1. La3FeAu in C2/m: PBEsol+DMFT calculated band gap 0.0 eV
2. ScNbFeGe2 in C2/m: v2-sregTM calculated band gap 0.0 eV
3. (10-11) Fe2Ir3 surface in R-3m, 9.2 Å thin film: r²SCAN calculated band gap 0.0 eV
4. Ba3La4O9 in R3: DSH calculated band gap 5.6 eV